Sc2GeTe4 [C2/m] / r2SCAN+rVV10 / mean electron mass 0.35 electron masses
Li2SnBr4 [C2/m] / r2SCAN+rVV10 / mean electron mass 0.43 electron masses
monoclinic Ca₂CrTaO₆ (calcium chromium tantalum oxide) [C2/m] / r2SCAN+U / mean electron mass 0.80 electron masses
rhombohedral Na₄U₃RuN₈ (sodium uranium ruthenium nitride) [R3̄m] / r2SCAN / mean electron mass 2.40 electron masses
Sr2Bi2O5 [P21/m] / r2SCAN / mean electron mass 0.56 electron masses
tetragonal Ba₂TmO₃F [P4/nmm] / r2SCAN / mean electron mass 0.73 electron masses
NaNpO4 [Cmmm] / r2SCAN / mean electron mass 7.40 electron masses
CaGeP2 [C2/c] / r2SCAN / mean electron mass 0.61 electron masses
monoclinic Cu₂SnS₂ (copper tin sulfide) [Pm] / r2SCAN / mean electron mass 0.40 electron masses
triclinic Ga₂₇As₂₅N₂ [P1] / r2SCAN / mean electron mass 0.06 electron masses
monoclinic Li₄GeTcO₆ [C2] / r2SCAN / mean electron mass 5.40 electron masses
CuPd3F9 [Cc] / r2SCAN / mean electron mass 39.00 electron masses
monoclinic Cs₂CaThS₄ (cesium calcium thorium sulfide) [P2/m] / r2SCAN+rVV10 / mean electron mass 0.63 electron masses
triclinic C₁₆H₁₂N₂O [P1] / r2SCAN+rVV10 / mean electron mass 21.00 electron masses
rhombohedral PtBr (platinum bromide) [R3̄m] / r2SCAN+rVV10 / mean electron mass 0.65 electron masses
hexagonal YZn₃As₃ (yttrium zinc arsenide) [P6₃/mmc] / r2SCAN / mean electron mass 0.51 electron masses